Formula & Space group & Theory & Elastic modulus C44 [GPa] & Poisson's ratio (Hill) & Aggregate compressional wave velocity V_P [km/s] & Transverse elastic wave velocity in the polycrystal [km/s] & Debye temperature from elastic constants [K] \\
\hline
NbPd4 & No. 87 & PET-OMAD-S (machine-learned potential) & 100.8 & 0.338 & 5.115 & 2.530 & 343.4 \\